Simulation summary

formula; symmetry; case; theory; remark; result
NbO (niobium(II) oxide); -; (110) film, thickness ~10 Å, Ta replacing the outermost Nb atoms; vdW-DF2; -; average DOS within approximately ±0.2 eV of the Fermi level 0.615 states/eV per atom
MgLa3Al2; P-3m1, trigonal; -; SOGGA; -; average DOS within approximately ±0.4 eV of the Fermi level 0.776 states/eV per atom
MgMnRhPt; -; (110) film, thickness ~9 Å, Li replacing the outermost Mg atoms; GGA-PBEsol; doubtful; average DOS within approximately ±0.2 eV of the Fermi level 0.922 states/eV per atom
TiCuSb; I4/mmm, tetragonal; (001) surface, t_film = 6.7 Å; DFT-LDA; doubtful: it includes the strain energy of another functional's geometry; surface energy σ 1.05 J m⁻²